DFT results

formula; theory; remark; work of interfacial separation [J/m²]
Cu(100) (Fm-3m) on a ZrO2(001) (P4_2/nmc) substrate; r2SCAN+rVV10; this method failed a lab check: work of separation; 1.15